Computed values

Crystal	Case	Method	Remark	⁹¹Zr isotropic hyperfine coupling constant [MHz]
α-quartz silicon dioxide	zirconium atom occupying a silicon lattice site neighboring a zirconium atom occupying a silicon lattice site, charge -1, spin 1/2, about C1 symmetry, nucleus: Zr with 4 O at 1.97 to 1.99 Å, part of the defect and with the most spin	DD-PBE0 on HSE06 geometries	hardly checked against measurements for such a metal; a lower, rearranged state exists; much of the isotropic part may be the PAW potential's error; the isotropic part is numerically unsure by about 3 MHz; the orbital term is left out, and may be large; the isotropic part lacks core polarization	-184